Calculated properties

With r2SCAN meta-GGA, we obtain for a (001) slab of zirconium vanadium germanide (ZrVGe) [I4/mmm] (14.4-Å-thick slab) an average nearest-neighbor distance of 2.648 angstrom, a slab thickness between the outermost nuclei of 11.87 angstrom and a smallest interatomic separation of 2.618 angstrom.
Calculations on Cd2SPo(110) surface [I-42d] (6.7-Å-thick slab) with HSE06 hybrid DFT yield an average nearest-neighbor distance of 2.590 angstrom, a slab thickness between the outermost nuclei of 5.305 angstrom and a smallest interatomic separation of 2.479 angstrom.
Calculations on Ca4BiTe2I(100) surface [I4/mmm] (9.5-Å-thick slab) with HSE06 hybrid DFT yield an average nearest-neighbor distance of 3.125 angstrom, a slab thickness between the outermost nuclei of 6.879 angstrom and a smallest interatomic separation of 3.033 angstrom.
Calculations on Pb3SeTe2(010) surface [Pmmn] (12.7-Å-thick slab) with HSE06 hybrid DFT yield an average nearest-neighbor distance of 2.984 angstrom, a slab thickness between the outermost nuclei of 9.936 angstrom and a smallest interatomic separation of 2.837 angstrom.
Calculations on the (10-10) surface of La3RhNi2Sn3 [P-62m] (12.8 Å film) with r2SCAN meta-GGA yield an average nearest-neighbor distance of 2.789 angstrom, a slab thickness between the outermost nuclei of 11.46 angstrom and a smallest interatomic separation of 2.630 angstrom.
Calculations on Rb2CaCl2I2(100) surface [I4/mmm] (10.6-Å-thick slab) with HSE06 hybrid DFT yield an average nearest-neighbor distance of 3.039 angstrom, a slab thickness between the outermost nuclei of 8.328 angstrom and a smallest interatomic separation of 2.660 angstrom.
With GGA-PBEsol, we obtain for a (010) slab of barium magnesium oxide (BaMgO2) [Pnma] (8.7-Å-thick slab) an average nearest-neighbor distance of 2.059 angstrom, a slab thickness between the outermost nuclei of 6.973 angstrom and a smallest interatomic separation of 1.842 angstrom.
With GGA-PBEsol, we obtain for intermetallic Hf5MnRh4(110) surface [P4/mmm] (9.0-Å-thick slab) an average nearest-neighbor distance of 2.666 angstrom, a slab thickness between the outermost nuclei of 6.973 angstrom and a smallest interatomic separation of 2.557 angstrom.
Calculations on a (010) slab of cesium palladium gold oxide (Cs2PdAuO4) [Amm2] (10.4-Å-thick slab) with r2SCAN meta-GGA yield an average nearest-neighbor distance of 2.218 angstrom, a slab thickness between the outermost nuclei of 7.917 angstrom and a smallest interatomic separation of 1.974 angstrom.
With r2SCAN meta-GGA, we obtain for intermetallic Sr8MgIn2(010) surface [Immm] (9.6-Å-thick slab) an average nearest-neighbor distance of 3.580 angstrom, a slab thickness between the outermost nuclei of 12.15 angstrom and a smallest interatomic separation of 3.405 angstrom.
Calculations on a (001) film of CaTiF6 (about 8 Å thick, with Br for the outermost F) with GGA-PBEsol yield an average nearest-neighbor distance of 1.991 angstrom, a distance between the outermost atomic planes of 9.273 angstrom and a first-neighbor distance from a substitutional site to the film's host atoms of 2.383 angstrom.
With r2SCAN meta-GGA, we obtain for a (110) slab of TaO (tantalum monoxide) [Pm-3m] (6.9-Å-thick slab) an average nearest-neighbor distance of 1.989 angstrom, a slab thickness between the outermost nuclei of 5.598 angstrom and a smallest interatomic separation of 1.943 angstrom.